{"compound": "GaAl6P3As4", "space_group": "P-1", "system": "neutral Ga-on-As antisite (next to 4 Al and 2 Ga), 28-atom cell, from the pure elements", "method": "r2SCAN+SOC", "remark": "doubtful: it includes the strain energy of another functional's geometry", "defect formation energy [eV]": 0.8}
{"compound": "CoAl4", "space_group": "I4/mmm", "system": "Si substituting for Al (12-fold site), 1 in 36", "method": "mBEEF", "density of states within about 0.4 eV of the Fermi level [states/eV per atom]": 0.413}